DFT (r2SCAN) predicts that Fe$_{3}$Ni$_{20}$B$_{6}$ in No. 225 has a cell volume per atom of 10 A^3/atom.
r²SCAN+rVV10 predicts that NaZn$_{4}$As$_{3}$ in No. 38 has an elastic shear modulus of 17.5 GPa and a Young's modulus (Y) of 45.8 GPa.